Calculated properties

| Crystal | Symmetry | System | Theory | Result |
|---|---|---|---|---|
| Ba2TcO4 | I4/mmm | (001) surface | r²SCAN | surface energy σ 0.49 J/m² |
| Ca2MnAl3 | P63/mmc | (10-10) surface | r²SCAN | work function Φ 2.99 eV |
| monoclinic In3Te4Br | Cc | - | HSE06, with r2SCAN's spin-orbit correction | calculated bandgap of the PV cell absorber 1.50 eV |
| orthorhombic Mn3LiO4 | Cmmm | - | r2SCAN+U | calculated bandgap 0.00 eV |